| compound | space group | case | theory | remark | result |
|---|---|---|---|---|---|
| β-Si$_3$N$_4$ | - | phosphorus substitutional on silicon ($\mathrm{P_{Si}}$), μ$_{tot}$(q = 0) = 1 μB, μ$_{tot}$(q = -1) = 0 μB, q = 0 in a metastable atomic configuration | HSE06 | one charge is never the lowest (negative U); it has rearranged away from the named sites; such values missed their lab check | relaxation energy (charge 0, from the geometry of charge -1) 2.28 eV; relaxation energy (charge -1, from the geometry of charge 0) 2.52 eV |
| alpha-Al$_2$O$_3$ | - | calcium substitutional on aluminum ($\mathrm{Ca_{Al}}$), spin magnetic moments of 1 and 0 μB in charge states 0 and -1, respectively | HISS | such values missed their lab check | relaxation energy (charge 0, from the geometry of charge -1) 1.38 eV; Huang Rhys factor (charge 0, from the geometry of charge -1) 21; effective phonon energy (charge 0, along the 0/-1 configuration coordinate) 57 meV; relaxation energy (charge -1, from the geometry of charge 0) 1.91 eV; Huang Rhys factor (charge -1, from the geometry of charge 0) 27; effective phonon energy (charge -1, along the 0/-1 configuration coordinate) 65 meV |
| alpha-quartz SiO$_2$ | - | platinum substitutional on silicon ($\mathrm{Pt_{Si}}$), spin magnetic moments of 1 and 0 μB in charge states -3 and -4, respectively | HSE06 | one charge is never the lowest (negative U); an unsure charge correction; such values missed their lab check | relaxation energy (charge -3, from the geometry of charge -4) 1.41 eV; relaxation energy (charge -4, from the geometry of charge -3) 1.33 eV |
| polar orthorhombic HfO$_2$ | Pca2$_1$, no. 29 | yttrium substitutional on hafnium ($\mathrm{Y_{Hf}}$), spin magnetic moments of 1 and 0 μB in charge states 0 and -1, respectively | DD-r2SCAN | the same atoms are lower as another defect; from an extrapolated curve; such values missed their lab check | relaxation energy (charge 0, from the geometry of charge -1) 1.11 eV; Huang Rhys factor (charge 0, from the geometry of charge -1) 36 |
| β-Ga2O3 | C2/m | C on O's site, on the O site with 3 Ga neighbours at a mean 1.87 Å, net spin 1 μB at charge +1 and 0 μB at charge 0 | DD-r2SCAN | one charge is never the lowest (negative U); such values missed their lab check | relaxation energy (charge +1, from the geometry of charge 0) 1.39 eV; Huang Rhys factor (charge +1, from the geometry of charge 0) 32; effective phonon energy (charge +1, along the +1/0 configuration coordinate) 38 meV; relaxation energy (charge 0, from the geometry of charge +1) 1.62 eV; Huang Rhys factor (charge 0, from the geometry of charge +1) 33; effective phonon energy (charge 0, along the +1/0 configuration coordinate) 45 meV |
| 4H-SiC | - | complex formed by an arsenic substitutional on silicon and a carbon vacancy ($\mathrm{As_{Si}}$–$\mathrm{V_{C}}$), on the C h site and the Si h site, net spin polarization 0 μB in the +1 charge state and 1 μB in the 0 charge state | HISS | such values missed their lab check | relaxation energy (charge +1, from the geometry of charge 0) 0.60 eV; Huang Rhys factor (charge +1, from the geometry of charge 0) 15; effective phonon energy (charge +1, along the +1/0 configuration coordinate) 35 meV; relaxation energy (charge 0, from the geometry of charge +1) 0.66 eV; Huang Rhys factor (charge 0, from the geometry of charge +1) 15; effective phonon energy (charge 0, along the +1/0 configuration coordinate) 38 meV |
| monoclinic ZrO$_2$ | P2$_1$/c, no. 14 | rhodium substitutional on zirconium ($\mathrm{Rh_{Zr}}$), μ$_{tot}$(q = -4) = 1 μB, μ$_{tot}$(q = -5) = 0 μB, q = -5 in a metastable atomic configuration | HISS | one charge is never the lowest (negative U); it has rearranged away from the named sites; a lower electronic state was found; such values missed their lab check | relaxation energy (charge -4, from the geometry of charge -5) 1.43 eV; relaxation energy (charge -5, from the geometry of charge -4) 1.96 eV |
| GaN | - | complex formed by a gallium vacancy and hydrogen in an interstitial position ($\mathrm{V_{Ga}}$–$\mathrm{H_{i}}$), spin magnetic moments of 1 and 0 μB in charge states -1 and -2, respectively | HSE06 | such values missed their lab check | relaxation energy (charge -1, from the geometry of charge -2) 0.55 eV; Huang Rhys factor (charge -1, from the geometry of charge -2) 13; effective phonon energy (charge -1, along the -1/-2 configuration coordinate) 35 meV; relaxation energy (charge -2, from the geometry of charge -1) 0.66 eV; Huang Rhys factor (charge -2, from the geometry of charge -1) 15; effective phonon energy (charge -2, along the -1/-2 configuration coordinate) 38 meV |
| diamond cubic Si | Fd-3m | interstitial B, net spin 1 μB at charge 0 and 0 μB at charge -1 | HISS | one charge is never the lowest (negative U); such values missed their lab check | relaxation energy (charge 0, from the geometry of charge -1) 0.29 eV; Huang Rhys factor (charge 0, from the geometry of charge -1) 13; effective phonon energy (charge 0, along the 0/-1 configuration coordinate) 23 meV; relaxation energy (charge -1, from the geometry of charge 0) 0.27 eV; Huang Rhys factor (charge -1, from the geometry of charge 0) 12; effective phonon energy (charge -1, along the 0/-1 configuration coordinate) 22 meV |
| AlN | - | nickel substitutional on aluminum ($\mathrm{Ni_{Al}}$), spin magnetic moments of 2 and 3 μB in charge states +1 and 0, respectively | r2SCAN | from an extrapolated curve; such values missed their lab check | relaxation energy (charge +1, from the geometry of charge 0) 0.41 eV; Huang Rhys factor (charge +1, from the geometry of charge 0) 5.7 |
| ZnGaInO$_4$ | P2/m, no. 10 | complex formed by hydrogen in an interstitial position and an oxygen interstitial ($\mathrm{H_{i}}$–$\mathrm{O_{i}}$), ordered cation arrangement, net magnetization 1 μB (q = 0), 0 μB (q = -1) | HSE06 | one charge is never the lowest (negative U); such values missed their lab check | relaxation energy (charge 0, from the geometry of charge -1) 0.97 eV; Huang Rhys factor (charge 0, from the geometry of charge -1) 43; effective phonon energy (charge 0, along the 0/-1 configuration coordinate) 18 meV; relaxation energy (charge -1, from the geometry of charge 0) 1.67 eV; Huang Rhys factor (charge -1, from the geometry of charge 0) 53; effective phonon energy (charge -1, along the 0/-1 configuration coordinate) 28 meV |
| GaAs | - | iridium in an interstitial position ($\mathrm{Ir_{i}}$), μ$_{tot}$(q = +1) = 2 μB, μ$_{tot}$(q = 0) = 1 μB, q = +1 in a metastable atomic configuration | DD-r2SCAN | the spin is unsure; such values missed their lab check | relaxation energy (charge +1, from the geometry of charge 0) 0.29 eV; Huang Rhys factor (charge +1, from the geometry of charge 0) 32; effective phonon energy (charge +1, along the +1/0 configuration coordinate) 9 meV; relaxation energy (charge 0, from the geometry of charge +1) 0.25 eV; Huang Rhys factor (charge 0, from the geometry of charge +1) 21; effective phonon energy (charge 0, along the +1/0 configuration coordinate) 11 meV |
| Ge | - | gold at a substitutional site ($\mathrm{Au_{Ge}}$), spin magnetic moments of 1 and 0 μB in charge states 0 and -1, respectively | HISS | the spin is unsure; such values missed their lab check | relaxation energy (charge 0, from the geometry of charge -1) 0.08 eV; Huang Rhys factor (charge 0, from the geometry of charge -1) 6.8; effective phonon energy (charge 0, along the 0/-1 configuration coordinate) 11 meV; relaxation energy (charge -1, from the geometry of charge 0) 0.11 eV; Huang Rhys factor (charge -1, from the geometry of charge 0) 9.0; effective phonon energy (charge -1, along the 0/-1 configuration coordinate) 12 meV |
| cubic BAs | F-43m | vacancy of B, net spin 3 μB at charge 0 and 2 μB at charge -1 | r2SCAN | the spin is unsure; such values missed their lab check | relaxation energy (charge 0, from the geometry of charge -1) 0.11 eV; Huang Rhys factor (charge 0, from the geometry of charge -1) 5.2; effective phonon energy (charge 0, along the 0/-1 configuration coordinate) 21 meV; relaxation energy (charge -1, from the geometry of charge 0) 0.07 eV; Huang Rhys factor (charge -1, from the geometry of charge 0) 3.5; effective phonon energy (charge -1, along the 0/-1 configuration coordinate) 19 meV |